Calculated properties

HSE06 + spin-orbit coupling gives negative charge carriers (e⁻) in monoclinic SnTa2O6 (C2/c, monoclinic) a thermopower at 300 K for a doping level of 1e+18 cm⁻³ of -717 uV/K, a thermopower at 300 K for a doping level of 1e+19 cm⁻³ of -518 uV/K, a thermopower at 300 K for a doping level of 1e+20 cm⁻³ of -320 uV/K and a thermopower at 300 K for a doping level of 1e+21 cm⁻³ of -120 uV/K.
r2SCAN + spin-orbit coupling predicts that negative charge carriers (e⁻) in monoclinic ZnBe2Se3 (Cc, monoclinic) has a thermopower at 300 K for a doping level of 1e+18 cm⁻³ of -408 uV/K, a thermopower at 300 K for a doping level of 1e+19 cm⁻³ of -225 uV/K, a thermopower at 300 K for a doping level of 1e+20 cm⁻³ of -106 uV/K and a thermopower at 300 K for a doping level of 1e+21 cm⁻³ of -29 uV/K.